Simulation summary

Calculations on the (11-20) surface of Sn3GeTe4 in R3m with RPBE (remark: on (11−20), C nearest to Sn, O to Ge and Te) yield a RPBE dissociative adsorption energy of CO2 (adjacent fragments) of 1.91 eV.